Simulation summary

Q: What does BEEF-vdW give for TaRuZnNi in No. 47?
A: The E_form is -0.21 eV atom⁻¹.

Q: What does r2SCAN+D3(BJ) give for 3R-MoSe2 in R3m?
A: The volume per atom is 20.5 Å^3/atom.

Task: estimate the r2SCAN result for ordered BaSe1.5S0.5 in No. 1 (remark: doubtful).
Answer: electron effective mass 0.23 m₀

Q: What does r2SCAN give for ordered CdS0.25Se0.75 in No. 160 (biaxially strained by +1% in the (0001) plane) (remark: without LO-TO splitting)?
A: The ω_max(Γ) is 271 1/cm.

Task: estimate the PET-OMAD-S (machine-learned potential) result for HfTi5Mo2Ga4 in No. 12 (biaxially strained by +1.6% in the (001) plane) (remark: without LO-TO splitting).
Answer: ω_max(Γ) 291 1/cm

Q: What does PBEsol give for Al4PAsSb2 in No. 115?
A: The softest optical mode frequency at q = 0 (negative if unstable) is 58.31 1/cm.

Q: What does r2SCAN give for CdZn2S3 in Cc?
A: The mean bond length at the Zn site for 4-fold coordination is 2.343 angstrom.

Q: What does TASK give for GaAlB2P4 in No. 8 (remark: doubtful)?
A: The electron effective mass is 0.37 m₀.

Q: What does PET-OMAD-S (machine-learned potential) give for In5AlAs6 in No. 25?
A: The volume per atom is 27.3 Å^3/atom.

Q: What does PET-OMAD-S (machine-learned potential) give for ordered Ge0.5Sn0.5 in No. 51?
A: The arithmetic mean of the Voigt and Reuss shear moduli is 22.94 GPa, the VRH-averaged elastic modulus E is 59.47 GPa, the polycrystalline Poisson's ratio ν (Hill average) is 0.296, the Vickers hardness (empirical model) is 3.463 GPa, the aggregate compressional wave velocity VP is 3.775 km/s and the transverse sound velocity vt of the polycrystalline aggregate is 2.030 km/s.

Q: What does r2SCAN give for Ca4P2IBr in P2/m (remark: doubtful)?
A: The electron effective mass is 0.47 m₀.

Q: What does r2SCAN give for Ba3Sr3B2P2O6 in No. 187?
A: The maximum zone-centre phonon frequency ω_max of the modelled cell is 1233 1/cm and the formation energy referenced to the P63/mmc phases of Sr3BPO3 and Ba3BPO3 is 18.77 meV per atom.

Q: What does HSE06 give for Sr2PbS4 in No. 11 (keeping the Sr2GeS4 lattice)?
A: The calculated minimum vertical band gap is 1.978 eV.

Task: estimate the LAK result for Al2Si2S5O in No. 8.
Answer: E_form -1.17 eV atom⁻¹

Q: What does PET-OMAD-S (machine-learned potential) give for CsRbMg2As2 in P4mm?
A: The elastic tensor component C44 is 10.40 GPa, the polycrystalline Poisson's ratio ν (Hill average) is 0.226, the aggregate compressional wave velocity VP is 3.275 km/s, the transverse sound velocity vt of the polycrystalline aggregate is 1.948 km/s and the elastic-constant Debye temperature TD is 208.7 K.

Task: estimate the PET-OMat-S (machine-learned potential) result for LaCu3Ge in No. 8.
Answer: volume per atom 17.8 Å^3/atom